Ca2SbBr (I41/amd), ion: Ca, by: vacancy
functional: the learned potential PET-MAD (on structures that it relaxed and DFT didn't)
migration barrier for Ca by vacancies, by a learned potential: 1.03 eV
migration barrier for Ca by vacancies in all three directions, by a learned potential: 1.35 eV

rhombohedral SnCaS3 (R-3, rhombohedral), ion: Ca, by: vacancy
functional: the learned potential PET-MAD (on structures that it relaxed and DFT didn't)
migration barrier for Ca by vacancies, by a learned potential: 1.61 eV
migration barrier for Ca by vacancies in all three directions, by a learned potential: 1.61 eV

tetragonal La2CaSe4 (I-42d, tetragonal), ion: Ca, by: vacancy
functional: the learned potential PET-MAD (on structures that it relaxed and DFT didn't)
migration barrier for Ca by vacancies, by a learned potential: 3.00 eV
migration barrier for Ca by vacancies in all three directions, by a learned potential: 3.00 eV